First-principles data

Cs2LuAuBr6 (Fm-3m) by r²SCAN+rVV10 -> E_form -1.65 eV per atom
SrNb3O6 (Immm) by DFT-r2SCAN -> calculated density 6.08 g/cc, cohesive energy of the solid 6.65 eV per atom, total DOS at the Fermi energy 0.18 per eV per atom
CoWI5 (Cmme) by r²SCAN+U+rVV10 -> volume per atom 38.7 Å^3/atom
Tl2AgAlF6 (Fm-3m) by DFT-HSE06 -> theoretical VBM–CBM gap 5.02 eV
Li2NiO2 (Immm) by r²SCAN+rVV10 -> bulk modulus K 112 GPa
As2SeS2 (Cmc21) by HISS -> theoretical HISS band gap 2.40 eV, offset of the lowest direct gap above the band gap calculated with HISS 0.37 eV; vs measured: As2SeS2 (amorphous): optical gap 1.79 eV (298 K, glass; edge at 15% transmission, 0.178 cm thick (absorption about 8 cm-1), optical transmission)
KLi2Be3P3 (P-31m) by r²SCAN+rVV10 -> calculated density 1.97 g/cc, cohesive energy of the solid 3.53 eV per atom
Cs2PaUO6 (Fm-3m) by harmonic phonons (r²SCAN+U, with PBE+U's Born charges) -> lowest optical phonon frequency at Γ from r2SCAN+U (negative if imaginary) 41 1/cm, ω_max(Γ) (r2SCAN+U, no LO-TO splitting) 745 1/cm, minimum phonon frequency over cell-doubling q-points calculated with r2SCAN+U (negative values indicate imaginary modes) 80 1/cm, largest imaginary phonon frequency (r2SCAN+U, reported as negative, 0 if none) 0 1/cm, maximum phonon frequency ω_max calculated with r²SCAN+U 745 1/cm, ⟨ω_ph⟩ (r2SCAN+U) 233 1/cm